Computed values

BaP15 (space group P-1) was studied in r2SCAN+rVV10 (remark: without LO-TO splitting), where its highest zone-center phonon frequency equals 473 cm-1.